AlFe$_{4}$Ge(11$\bar{2}$0) (P3m1, no. 156)
functional: r2SCAN
E$_{surf}$: 1.47 J/m²

GeI3 (Pnma), (111) surface
functional: r2SCAN+rVV10
E$_{surf}$: 0.12 J/m²

BeSe$_{4}$Zn$_{3}$ (P$\bar{4}$3m, no. 215)
functional: HSE06
calculated energy gap: 3.05 eV

Bi4SeS2 (R-3m)
functional: r2SCAN+rVV10
shear modulus: 18 GPa
Young's modulus (Y): 46 GPa

strontium metasilicate (SrSiO$_{3}$) (Pm$\bar{3}$m, no. 221)
functional: r2SCAN
shear modulus: 164 GPa
Young's modulus (Y): 397 GPa

Hf$_{2}$Zn (I4/mmm, no. 139)
functional: the RPA on formation and cohesion (on r2SCAN's orbitals)
RPA cohesive energy: 4.75 eV per atom
RPA energy of formation ΔE$_{f}$: -0.15 eV per atom

CrO$_{5}$Sr$_{2}$ (C2/m, no. 12)
functional: r2SCAN+U
density: 3.95 g cm⁻³
ΔE vs. competing phases: 61 meV per atom

Bi$_{4}$Hg$_{3}$Sb$_{2}$ (C2/m, no. 12)
functional: r2SCAN+rVV10
relative surplus of electronic states immediately below the Fermi energy over those immediately above: -4.5 %
electronic density of states N(E) just above or just below E$_{F}$, whichever is smaller: 0.38 per eV per atom

BaF$_{6}$V (P$\bar{1}$, no. 2)
functional: r2SCAN+U
remark: the magnetic order is undecided
maximum local magnetic moment: 0.77 μ_B
μ$_{0M}$: 0.10 T
E(lowest non-FM order) − E(FM): 0.0 meV per magnetic atom

double perovskite strontium copper tellurate
functional: r2SCAN
density: 6.11 g cm⁻³
ΔE vs. competing phases: -3 meV per atom
energy of cohesion: 4.71 eV per atom

Sc2GeTe4 (C2/m)
functional: r2SCAN
calculated smallest direct gap: 0.91 eV
calculated fundamental gap including spin–orbit effects: 0.38 eV

CoGa$_{2}$Gd (Cmcm, no. 63)
functional: r2SCAN
shear modulus: 42 GPa
Young's modulus (Y): 108 GPa

S$_{2}$Zr$_{5}$(110) (C2/c, no. 15)
functional: r2SCAN
E$_{surf}$: 1.53 J/m²

Cu$_{3}$NaNi$_{4}$O$_{12}$ (Im$\bar{3}$, no. 204)
functional: r2SCAN
bulk modulus K: 213 GPa

Co$_{15}$Mn$_{2}$Th$_{2}$(0001) (R$\bar{3}$m, no. 166)
functional: r2SCAN
E$_{surf}$: 2.19 J/m²

cubic double perovskite PMW
functional: HSE06
calculated energy gap: 3.52 eV